{"compound": "ZrTi2N3", "space_group": "I4/mmm", "system": "+2% biaxial strain in the (001) plane", "method": "r2SCAN", "cell volume per atom [Å3/atom]": 10.8}